We ran DFT (r2SCAN) on MnRh₂In (Fm-3m, cubic) (remark: not the ground state) and found that its density of states within about 0.4 eV of the Fermi level is 0.540 states/eV per atom, its spin polarisation near the Fermi level is 36.62 % and its largest spin moment on one atom is 4.067 μB.
When the neutral point defect Va_Pd (site 3 of 3) in ordered LaPd₂Ga₁.₅Al₀.₅ (P-4m2, tetragonal) (supercell size: 30 atoms) is calculated with r2SCAN+SOC, the density of states within about 0.4 eV of the Fermi level is 0.656 states/eV per atom.
We ran DFT (r2SCAN) on the point defect Nb_Sc in ScNi₉In₂ (R-3m, rhombohedral) (substitution level 1/4) and found that its density of states within about 0.4 eV of the Fermi level is 0.931 states/eV per atom, its spin polarisation near the Fermi level is -34.66 %, its net spin moment of the cell is 11.33 μB and its largest spin moment on one atom is 0.468 μB.
When the neutral point defect Va_Ir in Ba₂IrAgN (P4/mmm, tetragonal) (supercell size: 30 atoms) is calculated with HSE03, the density of states within about 0.4 eV of the Fermi level is 0.433 states/eV per atom.
We ran TM on Sc15TaPt4Pd8Zn4 (R3m) and found that its density of states within about 0.4 eV of the Fermi level is 0.750 states/eV per atom.
We ran DFT (PBEsol) on the point defect Cr_Fe (next to 8 Fe and 4 Ni) in MnFe₆Pt₂Ni (P4mm, tetragonal) (with 16.7% chromium) (remark: doubtful) and found that its density of states within about 0.4 eV of the Fermi level is 1.141 states/eV per atom, its spin polarisation near the Fermi level is -10.25 %, its net spin moment of the cell is 8.964 μB and its largest spin moment on one atom is 2.742 μB.
When the point defect Se_Te (site 3 of 3) in ordered MoVS₂.₅Te₁.₅ (Cm, monoclinic) (substitution level 1/6) is calculated with rVV10, the density of states within about 0.4 eV of the Fermi level is 0.596 states/eV per atom.
We ran optB88-vdW on TiRuSi (Pnma, orthorhombic) and found that its density of states within about 0.4 eV of the Fermi level is 0.583 states/eV per atom.